DFT-LDA gives VCuGa2 (P4/mmm) a formation energy of -0.2 eV/atom.

HSE gives YPt₂Al₃ (P6/mmm, hexagonal) a formation energy of -1.2 eV/atom.

r2SCAN+rVV10 predicts that Zr2V2CN3 (Cmmm) has a formation energy of -1.4 eV/atom.

r²SCAN predicts that Ru3Zn (P-6m2) has a formation energy of 0.0 eV/atom.

r2SCAN+SOC predicts that ordered Hg₀.₂₅Zn₀.₇₅S₀.₅Te₀.₅ (R3m, rhombohedral) (remark: doubtful: it includes the strain energy of another functional's geometry) has a formation energy of -0.6 eV/atom.

r2SCAN+rVV10 predicts that Nb₄AlSiN₂ (P-6m2, hexagonal) (remark: doubtful: it includes the strain energy of another functional's geometry) has a formation energy of -0.8 eV/atom.

MACE-MPA-0 (machine-learned potential) gives ordered Sr₅Mg₀.₅Cd₀.₅ (I4/mmm, tetragonal) a formation energy of -0.1 eV/atom.

HSE predicts that Sr2GeS4 (P21/m) has a formation energy of -1.6 eV/atom.

PET-OMat-S (machine-learned potential) predicts that Ba2Mg3CdGe4 (C222) has a formation energy of -0.5 eV/atom.

HSE gives LaAgCuAl₃ (P-6m2, hexagonal) (remark: doubtful: it includes the strain energy of another functional's geometry) a formation energy of -0.5 eV/atom.

r2SCAN+D3(BJ)-ATM gives NbOI₃ (C2/m, monoclinic) (remark: doubtful: it includes the strain energy of another functional's geometry) a formation energy of -1.4 eV/atom.

Measurements on GeTe (R3m) find a formation enthalpy of -7.8 kcal/mol (298 K). DFT-LDA gives rock-salt GeTe a formation energy of -0.1 eV/atom.

DFT-LDA predicts that SrS₃ (Pc, monoclinic) (remark: doubtful: it includes the strain energy of another functional's geometry) has a formation energy of -1.2 eV/atom.

DFT-LDA gives ZrNi6Si4 (P-6m2) a formation energy of -0.8 eV/atom.

rev-vdW-DF2 gives Y6C3SeS2 (C2/m) (remark: doubtful: it includes the strain energy of another functional's geometry) a formation energy of -1.4 eV/atom.

SCAN predicts that ordered TiSi₀.₅Ge₁.₅ (Cm, monoclinic) (remark: doubtful: it includes the strain energy of another functional's geometry) has a formation energy of -0.3 eV/atom.